First-principles data

Within ωB97M-V//r2SCAN+rVV10, the reaction Si-H* + RuCp2 → Si-Ru(C5H5)* + CpH (RuCp2 = bis(cyclopentadienyl)ruthenium) on Si-H/NH-terminated β-Si3N4(0001) (6.0 and 6.0 nm⁻², respectively) (cell footprint 1.50 nm²) (remark: not checked against measurements) is found to have a reaction energy (from the separated reactants to the adsorbed products) of 1.64 eV, a reaction energy (from the separated reactants to the separated products) of 2.04 eV and a desorption energy of the gaseous product of 0.39 eV.

MoO2Cl2 adsorbed on a full inhibitor layer of hexanethiol (bound by HexSH → C6H13S* + ½ H2; 5.9 per nm²), less one molecule per cell, on Mo (110), bare (cell footprint 1.54 nm²) was studied in r2SCAN+rVV10 (remark: it binds more strongly between the inhibitors; the adsorbed precursor is ionized, so this holds only at about one per cell; the reference layer relaxed to a lower form), where its shortest distance from the molecule's O to an inhibitor's H equals 2.39 Å, its height of the precursor's Mo above the undisturbed layer's top heavy atom equals 1.3 Å and its net Bader charge of the adsorbed molecule equals -0.46 e.

Within rev-vdW-DF2//r2SCAN+rVV10, the reaction RuCpEt(CO)2 → Ru(C5H5)(CO)2* + Et* (RuCpEt(CO)2 = dicarbonyl(cyclopentadienyl)(ethyl)ruthenium) at a full inhibitor layer of bis(dimethylamino)dimethylsilane (bound by SiMe2(NMe2)2 → SiC4H12N* + C2H6N*; 1.1 per nm²), less one molecule per cell, on bare TiN(100) (1.78 nm² cell) (remark: not checked against measurements; its electronic state is in doubt) is found to have a transition-state energy (relative to the separated reactants) of -0.06 eV, an activation barrier (from the adsorbed state) of 0.75 eV and a shift of the transition-state energy by the inhibitor (inhibited less uninhibited surface, each at its best site) of 0.00 eV.

Within transition-state theory on rev-vdW-DF2//r2SCAN+rVV10, trimethoxy(propyl)silane adsorbed on bare c-TaN(100) (distorted) (1.54 nm² surface unit cell, gas-phase pressure of 10 Pa) (remark: not checked against measurements; a structure isn't fully relaxed; its electronic state is in doubt; the ideal slab's distortion is peculiar to this cell) is found to have a log10 of the equilibrium fractional coverage by the intact molecule, ignoring reactions (250 °C) of 0.0.

The reaction C3H7O* → C3H7* + O* at a full inhibitor layer of isopropanol (bound by iPrOH → C3H7O* + ½ H2; 3.4 per nm²) on Cu (111), bare (cell footprint 1.48 nm²) was studied in optB88-vdW//r2SCAN+rVV10 (remark: r2SCAN+rVV10 missed its lab check on layers' densities and losses; the products may lie far above their lowest places), where its reaction energy (to the adsorbed products) equals 1.42 eV.

Within transition-state theory on HSE06-D3(BJ)//r2SCAN+rVV10, (1-ethyl-1,4-cyclohexadiene)(ethylbenzene)ruthenium adsorbed on hydroxylated α-cristobalite SiO2(101) (4.9 single silanols/nm²) (1.63 nm² surface unit cell, gas-phase pressure of 10 Pa) (remark: not checked against measurements) is found to have a log10 of the equilibrium fractional coverage by the intact molecule, ignoring reactions (250 °C) of -5.5.

The reaction F* + Hf(NMe2)4 → NMe2* + HfF(NMe2)3 (Hf(NMe2)4 = tetrakis(dimethylamido)hafnium) on a-HfO2 (F coverage: 6.7 nm⁻²) (1.19 nm² surface unit cell, gas-phase pressure of 10 Pa) was studied in transition-state theory on optB88-vdW//r2SCAN+rVV10 (remark: not checked against measurements; one patch of a glass that a learned potential made; the slab has a lower form), where its Arrhenius activation energy of desorption of the gaseous product (250 °C) equals 1.96 eV and its log10 of the rate constant of desorption of the gaseous product in s⁻¹ (250 °C) equals 2.4.

The reaction O-H* + Ru(dmbd)(CO)3 → O-Ru(CO)3(dmbd·H)* (Ru(dmbd)(CO)3 = tricarbonyl(2,3-dimethylbutadiene)ruthenium) on dimerized Si(100)-(2×1) slab bearing one OH per dimer along one side of the row and one H per dimer along the other (cell footprint 1.18 nm²) was studied in ωB97M-V//r2SCAN+rVV10 (remark: not checked against measurements), where its reaction energy (from the separated reactants to the adsorbed products) equals -0.52 eV.

Within optB88-vdW//r2SCAN+rVV10, the reaction O-[C5H10F3Si]* + MoCl5 → O-MoCl4* + [C5H10F3Si]Cl at a full inhibitor layer of (dimethylamino)dimethyl(3,3,3-trifluoropropyl)silane (bound by SiMe2(C2H4CF3)(NMe2) + H* → SiC5H10F3* + C2H7N; 1.8 per nm²) on a-Al2O3 with a surface OH coverage of 7.2 per nm² (cell footprint 1.11 nm²) (remark: not checked against measurements; one patch of a glass that a learned potential made; other bonds change too; the slab has a lower form) is found to have a reaction energy (from the separated reactants to the adsorbed products) of -1.05 eV and a reaction energy (from the separated reactants to the separated products) of -0.88 eV.

Within transition-state theory on rev-vdW-DF2//r2SCAN+rVV10, the reaction [C6H6N]* + MoF6 → F* + [C6H6N]MoF5* at a full inhibitor layer of aniline (bound by aniline → C6H6N* + ½ H2; 2.7 per nm²) on bare W(110) (1.48 nm² cell, gas at 10 Pa) (remark: not checked against measurements; an unconfirmed saddle; the product can fall back, so it assumes a further step that takes 1 s; with estimated vibrations) is found to have a log10 of the net rate per site in s⁻¹, ignoring competing reactions (250 °C) of -2.7, a log10 of the net rate per site in s⁻¹, ignoring competing reactions (400 °C) of -2.3 and a log10 of the net rate per site in s⁻¹, ignoring competing reactions (550 °C) of -3.7.

Within transition-state theory on r2SCAN+rVV10 (no better than guessing on published processes), the initial uptake of bis(cyclopentadienyl)nickel with no inhibitor on bare TiN(100) compared with a-Si3N4 terminated by 4.3 NH2 and 4.3 NH groups per nm² (precursor supplied at 10 Pa) (remark: this method missed its lab check on sticking probabilities; first steps on ideal surfaces, not a film's selectivity; one patch of a glass that a learned potential made; the slab has a lower form; this approach missed its lab check on selectivity; uptake on Si3N4 may be too low; uptake on TiN(100) may be too high) is found to have a log10 of the uptake rate on TiN(100) over that on Si3N4 (150 °C) of 15.1, a log10 of the uptake rate on TiN(100) over that on Si3N4 (250 °C) of 13.4 and a log10 of the uptake rate on TiN(100) over that on Si3N4 (350 °C) of 12.3.

Within rev-vdW-DF2//r2SCAN+rVV10, tris(tert-butoxy)(hydroxy)silane adsorbed on a full inhibitor layer of (dimethylamino)trimethylsilane (bound by SiMe3(NMe2) → SiC5H14N* + ½ H2; 1.9 per nm²), less one molecule per cell, on Ru (0001), bare (cell footprint 1.57 nm²) (remark: not checked against measurements) is found to have a molecular adsorption energy (negative if bound) of -0.89 eV.

H2 adsorbed on a full inhibitor layer of trimethoxy(propyl)silane (bound by Si(nPr)(OMe)3 → SiC5H13O2* + CH3O*; 1.3 per nm²) on bare C54 TiSi2(001) surface (cell footprint 1.57 nm²) was studied in transition-state theory on rev-vdW-DF2//r2SCAN+rVV10 (remark: r2SCAN+rVV10 missed its lab check on layers' densities and losses; the slab has a lower form), where its Arrhenius activation energy of molecular desorption (250 °C) equals 0.26 eV, its log10 of the rate constant of molecular desorption in s⁻¹ (150 °C) equals 11.7, its log10 of the rate constant of molecular desorption in s⁻¹ (250 °C) equals 12.3, its log10 of the rate constant of molecular desorption in s⁻¹ (350 °C) equals 12.7 and its log10 of the rate constant of molecular desorption in s⁻¹ (450 °C) equals 13.0.

(tert-butyl)phosphine adsorbed on H-passivated Ge(100)-2×1 with each dimer atom bonded to one H (cell footprint 1.28 nm²) was studied in r2SCAN+rVV10 (remark: not checked against measurements), where its molecular adsorption energy (negative if bound) equals -0.34 eV.

The initial uptake of bis(acetylacetonato)dioxomolybdenum with no inhibitor on pristine Ru(0001) compared with an amorphous Si3N4 surface carrying 4.3 NH2 and 4.3 NH groups per nm² (precursor supplied at 10 Pa) was studied in transition-state theory on r2SCAN+rVV10 (no better than guessing on published processes) (remark: this method missed its lab check on sticking probabilities; first steps on ideal surfaces, not a film's selectivity; one patch of a glass that a learned potential made; the slab has a lower form; this approach missed its lab check on selectivity; uptake on Ru(0001) may be too high; uptake on Si3N4 may be too low), where its log10 of the uptake rate on Ru(0001) over that on Si3N4 (150 °C) equals 1.2, its log10 of the uptake rate on Ru(0001) over that on Si3N4 (250 °C) equals 2.2 and its log10 of the uptake rate on Ru(0001) over that on Si3N4 (350 °C) equals 3.0.

The reaction [C4H10O3P]* + Ru(tmm)(CO)3 → [C4H10O3P]Ru(tmm)(CO)2* + CO (Ru(tmm)(CO)3 = tricarbonyl(trimethylenemethane)ruthenium) at a full inhibitor layer of butylphosphonic acid (bound by BuPO3H2 → PC4H10O3* + H*; 2.8 per nm²) on native oxide of Co metal (wurtzite CoO(0001) model, 5.7 bridging OH groups per nm²) (1.40 nm² surface unit cell, gas-phase pressure of 10 Pa) was studied in transition-state theory on r2SCAN+rVV10 (remark: not checked against measurements; an unconfirmed saddle; with estimated vibrations), where its log10 of the net rate per site in s⁻¹, ignoring competing reactions (150 °C) equals -16.1, its log10 of the net rate per site in s⁻¹, ignoring competing reactions (250 °C) equals -13.2 and its log10 of the net rate per site in s⁻¹, ignoring competing reactions (350 °C) equals -11.1.